## orthorhombic Cd₂ZnSe₃ [Imm2, orthorhombic]
r2SCAN+rVV10 with HSE06 band edges results
p type limit above valence band: -0.30 eV
n type limit below conduction band: -0.64 eV

## orthorhombic silver metagermanate (Ag₂GeO₃) [P2₁2₁2₁, orthorhombic], (011) slab, terminated by Ag over a half layer of Ag and O
r²SCAN results
calculated gap at face: 0.43 eV